Compound; Symmetry; Method; Result
monoclinic VCoKS3; P2_1/m, monoclinic; DFT (r2SCAN); "occupation n_3p per S atom 4.8; band center ε_3p − EF of occupied S states -3.58 eV"
orthorhombic CsBBr3; Pnnm, orthorhombic; r2SCAN+rVV10; "occupation n_5p per Cs atom 6.0; occupied Cs 5p band center relative to the valence band maximum -6.75 eV; occupation n_2p per B atom 2.2; occupation n_4p per Br atom 5.3; occupied Br 4p band center relative to the valence band maximum -1.74 eV"
hexagonal Zn6Pd4La; P-6m2, hexagonal; DFT (r2SCAN); "occupation n_3d per Zn atom 10; band center ε_3d − EF of occupied Zn states -7.30 eV"
monoclinic Pd2La6O; P2_1/c, monoclinic; DFT (r2SCAN); "occupation n_5d per La atom 2.1; band center ε_5d − EF of occupied La states -1.44 eV; occupation n_4f per La atom 0.1; band center ε_4f − EF of occupied La states -1.80 eV; occupation n_4d per Pd atom 9.1; band center ε_4d − EF of occupied Pd states -3.55 eV"
tulameenite (CuPt2Fe); -; DFT (r2SCAN); "occupation n_3d per Fe atom 6.5; band center ε_3d − EF of occupied Fe states -3.50 eV; occupation n_5d per Pt atom 9.1; band center ε_5d − EF of occupied Pt states -3.48 eV; occupation n_3d per Cu atom 9.7; band center ε_3d − EF of occupied Cu states -2.38 eV"
C16H13ClN2O3; Cc; r2SCAN+rVV10; "occupation n_2p per C atom 2.7; occupied C 2p band center relative to the valence band maximum -4.98 eV; occupation n_1s per H atom 0.6; occupied H 1s band center relative to the valence band maximum -6.33 eV; occupation n_2p per O atom 4.6; occupied O 2p band center relative to the valence band maximum -4.31 eV"
rhombohedral SnPd6Sr2P; R-3m, rhombohedral; DFT (r2SCAN); "occupation n_3p per P atom 3.7; band center ε_3p − EF of occupied P states -4.68 eV"
orthorhombic Sc5Sb4Te; Immm, orthorhombic; r2SCAN+rVV10; "occupation n_3d per Sc atom 1.8; band center ε_3d − EF of occupied Sc states -2.65 eV; occupation n_5s per Sb atom 1.6; band center ε_5s − EF of occupied Sb states -9.75 eV; occupation n_5p per Sb atom 4.0; band center ε_5p − EF of occupied Sb states -2.88 eV"
rhombohedral Sn2Zn2Ni3; R3m, rhombohedral; DFT (r2SCAN); "occupation n_5p per Sn atom 3.3; band center ε_5p − EF of occupied Sn states -4.04 eV"
HfPt4Zn2Ga; P4/mmm; DFT (r2SCAN); "occupation n_5d per Hf atom 3.1; band center ε_5d − EF of occupied Hf states -3.84 eV; occupation n_5d per Pt atom 9.1; band center ε_5d − EF of occupied Pt states -3.93 eV; occupation n_3d per Zn atom 10; band center ε_3d − EF of occupied Zn states -7.77 eV"
tetragonal AlPdRhTi; I-4m2, tetragonal; DFT (r2SCAN); "occupation n_3p per Al atom 2.4; band center ε_3p − EF of occupied Al states -3.71 eV"
monoclinic Cs2GeSe3; C2/m, monoclinic; r2SCAN+rVV10; "occupation n_5p per Cs atom 6.0; occupied Cs 5p band center relative to the valence band maximum -7.74 eV; occupation n_4s per Ge atom 1.3; occupied Ge 4s band center relative to the valence band maximum -9.09 eV; occupation n_4p per Ge atom 2.3; occupation n_4p per Se atom 4.8"
Co2PdGa3; P4/mmm; DFT (r2SCAN); "occupation n_3d per Co atom 8.0; band center ε_3d − EF of occupied Co states -1.85 eV; occupation n_4d per Pd atom 9.3; band center ε_4d − EF of occupied Pd states -3.86 eV; occupation n_4s per Ga atom 1.0; band center ε_4s − EF of occupied Ga states -7.83 eV"
triclinic C15H13NO3; P-1, triclinic; r2SCAN+rVV10; "occupation n_2p per C atom 2.7; occupied C 2p band center relative to the valence band maximum -5.55 eV; occupation n_1s per H atom 0.7; occupied H 1s band center relative to the valence band maximum -6.23 eV; occupation n_2p per O atom 4.3; occupied O 2p band center relative to the valence band maximum -4.82 eV"
tetragonal MnCaO2; P4/mmm, tetragonal; r2SCAN+U; "occupation n_3d per Mn atom 5.2; occupied Mn 3d band center relative to the valence band maximum -2.49 eV; occupation n_2p per O atom 5.3; occupied O 2p band center relative to the valence band maximum -2.33 eV"
LaRhAu; P21/c; DFT (r2SCAN); "occupation n_5d per Au atom 9.6; band center ε_5d − EF of occupied Au states -4.61 eV"
monoclinic Zn2PdLa2; C2/m, monoclinic; DFT (r2SCAN); "occupation n_3d per Zn atom 9.9; band center ε_3d − EF of occupied Zn states -7.31 eV"
AuCu3-type Tl3La; -; DFT (r2SCAN); "occupation n_5d per La atom 2.3; band center ε_5d − EF of occupied La states -1.95 eV; occupation n_4f per La atom 0.1; band center ε_4f − EF of occupied La states -1.30 eV; occupation n_6s per Tl atom 1.4; band center ε_6s − EF of occupied Tl states -6.11 eV"
tetragonal CdKCsF4; I4mm, tetragonal; DFT (r2SCAN); "occupation n_2p per F atom 5.8; occupied F 2p band center relative to the valence band maximum -1.56 eV"
CaPdZn2Ge; Imm2; DFT (r2SCAN); "occupation n_4d per Pd atom 9.5; band center ε_4d − EF of occupied Pd states -3.22 eV; occupation n_3d per Zn atom 10; band center ε_3d − EF of occupied Zn states -7.47 eV; occupation n_4s per Ge atom 1.7; band center ε_4s − EF of occupied Ge states -8.76 eV"
MgIn2GeO6; R3; DFT (r2SCAN); "occupation n_4p per Ge atom 0.9; occupied Ge 4p band center relative to the valence band maximum -4.01 eV; occupation n_2p per O atom 5.0; occupied O 2p band center relative to the valence band maximum -2.05 eV"
monoclinic Ca6AsP2N; P2_1/c, monoclinic; DFT (r2SCAN); "occupation n_2p per N atom 4.9; occupied N 2p band center relative to the valence band maximum -1.36 eV"
RbTlS; P3m1; r2SCAN+rVV10; "occupation n_4p per Rb atom 6.0; occupied Rb 4p band center relative to the valence band maximum -10.98 eV; occupation n_6s per Tl atom 1.7; occupied Tl 6s band center relative to the valence band maximum -4.53 eV; occupation n_6p per Tl atom 1.3; occupation n_3p per S atom 4.9"
tetragonal Rh6HfSb; P4/mmm, tetragonal; DFT (r2SCAN); "occupation n_5d per Hf atom 2.8; band center ε_5d − EF of occupied Hf states -2.98 eV; occupation n_4d per Rh atom 8.3; band center ε_4d − EF of occupied Rh states -2.68 eV; occupation n_5s per Sb atom 1.5; band center ε_5s − EF of occupied Sb states -10.36 eV"
monoclinic C12H12MnN10O2S2; P2_1/c, monoclinic; r2SCAN+rVV10; "occupation n_2p per N atom 3.1; occupied N 2p band center relative to the valence band maximum -5.38 eV; occupation n_1s per H atom 0.5; occupied H 1s band center relative to the valence band maximum -7.84 eV; occupation n_3p per S atom 4.4; occupied S 3p band center relative to the valence band maximum -2.62 eV"
Na2InGaF6; R3; DFT (r2SCAN); "occupation n_5s per In atom 1.8; occupied In 5s band center relative to the valence band maximum -1.21 eV; occupation n_5p per In atom 0.4; occupied In 5p band center relative to the valence band maximum -4.06 eV; occupation n_4s per Ga atom 0.4; occupied Ga 4s band center relative to the valence band maximum -7.15 eV"
monoclinic NiFe2; C2/m, monoclinic; DFT (r2SCAN); "occupation n_3d per Fe atom 6.7; band center ε_3d − EF of occupied Fe states -2.90 eV; occupation n_3d per Ni atom 8.8; band center ε_3d − EF of occupied Ni states -2.63 eV"
Cs2FeBr4; P-1; r2SCAN+U+rVV10; "occupation n_5p per Cs atom 6.0; occupied Cs 5p band center relative to the valence band maximum -7.37 eV; occupation n_3d per Fe atom 6.2; occupied Fe 3d band center relative to the valence band maximum -3.68 eV; occupation n_4p per Br atom 5.7; occupied Br 4p band center relative to the valence band maximum -1.88 eV"
Ba2PaWO6; Fm-3m; r2SCAN+U; "occupation n_5d per W atom 3.9; occupied W 5d band center relative to the valence band maximum -3.28 eV; occupation n_2p per O atom 4.9; occupied O 2p band center relative to the valence band maximum -4.53 eV"
tetragonal SmPmO2Cl2; P4mm, tetragonal; DFT (r2SCAN); "occupation n_5d per Pm atom 1.3; occupied Pm 5d band center relative to the valence band maximum -2.06 eV; occupation n_5d per Sm atom 1.2; occupied Sm 5d band center relative to the valence band maximum -2.06 eV; occupation n_2p per O atom 4.8; occupied O 2p band center relative to the valence band maximum -1.24 eV"
ScRhAl2; Pnma; DFT (r2SCAN); "occupation n_3d per Sc atom 1.8; band center ε_3d − EF of occupied Sc states -2.11 eV; occupation n_4d per Rh atom 8.5; band center ε_4d − EF of occupied Rh states -3.16 eV; occupation n_3p per Al atom 2.3; band center ε_3p − EF of occupied Al states -3.22 eV"
monoclinic Pd2Ca2Sb; C2/c, monoclinic; DFT (r2SCAN); "occupation n_4d per Pd atom 9.6; band center ε_4d − EF of occupied Pd states -2.89 eV; occupation n_5s per Sb atom 1.7; band center ε_5s − EF of occupied Sb states -9.72 eV; occupation n_5p per Sb atom 4.2; band center ε_5p − EF of occupied Sb states -3.07 eV"